{"formula": "zircon-type hafnium silicate", "case": "B-on-Si substitution paired with a P-on-Si substitution, charge 0, atom: O with 1 P at 1.54 Å and 2 Hf at 2.22 to 2.32 Å, 1.5 Å from the defect", "xc": "r²SCAN ΔSCF", "remark": "such values missed their lab check", "O 1s BE shift vs. pristine crystal [eV]": 1.19, "initial-state O 1s binding-energy shift with respect to the pristine crystal [eV]": 1.02, "core-hole screening component of the oxygen 1s XPS chemical shift vs. the defect-free crystal [eV]": 0.17}
{"formula": "amorphous oxide with a metal composition of In:Ga:Zn = 1:4:1", "case": "O atom (neighbours Ga at 1.80 Å (which has 4 O), Ga at 1.85 Å (4 O), Ga at 1.93 Å (5 O)), defect-free, quenched sample 7", "xc": "LAK ΔSCF on r²SCAN geometries", "remark": "not checked against measurements; a learned potential made the glass", "ΔE_B(O 1s) with respect to the pristine-film O average [eV]": 0.78}
{"formula": "amorphous Ga-Zn oxide (Ga:Zn = 5:1)", "case": "random atom, defect-free", "xc": "r²SCAN ΔSCF", "remark": "not checked against measurements; a learned potential made the glass", "site-averaged O 1s CLS (64 sites, site BE minus mean O BE in the defect-free film) [eV]": -0.04, "O 1s BE shift vs. the defect-free film's O mean (lowest of 64 sites) [eV]": -1.10, "O 1s BE shift vs. the defect-free film's O mean (highest of 64 sites) [eV]": 0.83, "site-to-site variation (1σ) in the O 1s core-level shift across 64 sites [eV]": 0.42, "O 1s core-level binding energy shift relative to the O average in the defect-free film, averaged over the 27 sites bonded to 2 Ga and 1 Zn [eV]": -0.17, "O 1s BE shift vs. the defect-free film's O mean (average of the 26 sites with 3 Ga as bonded neighbors) [eV]": 0.12}
{"formula": "amorphous Ga-Zn oxide (Ga:Zn = 1:1)", "case": "O atom (of a hydroxyl; neighbours Ga at 1.86 Å (which has 4 O), Zn at 2.02 Å (4 O); H at 0.986 Å; 0.99 Å from the defect) at interstitial H (charge +1; as a hydroxyl; nearest metals Ga at 2.3 Å, Ga at 2.3 Å, Zn at 2.4 Å, Ga at 2.7 Å and Zn at 3.0 Å)", "xc": "HSE06 ΔSCF on r²SCAN geometries", "remark": "a learned potential made the glass; includes a lasting rearrangement of the glass; without the cell's charged background, about 0.2 eV higher per unit of positive charge", "ΔE_B(O 1s) with respect to the pristine-film O average [eV]": 1.16}